Simulation summary

the reaction RhO(acac)* → Rh(acac)* + O* on Rh(100) (acac: acetylacetonate) was studied in rev-vdW-DF2, where its stretched Rh-O bond length in the TS geometry (bond breaking) equals 2.48 Å, its rigid-slab imaginary frequency at the first-order saddle point, given as a positive number equals 135 1/cm, its q$_{Bader}$(ads) at the TS equals -1.16 e and its zero-point energy correction to the forward activation energy equals -0.05 eV.